First-principles data

compound & symmetry & system & functional & remark & result \\
\hline
monoclinic AsS$_{2}$Sb$_{2}$ & C2/m & substitutional Pd impurity at the S site (PdS) (3-fold site), 1 of 12 replaced & r2SCAN+rVV10+SOC & doubtful: it includes the strain energy of another functional's geometry & ΔE$_{sub}$ 1.04 eV \\
Y3PtPd2Sn3 & P-62m & - & r²SCAN & - & mean density of states in a window of roughly ±0.2 eV centred on E$_{F}$ 0.314 states/eV per atom \\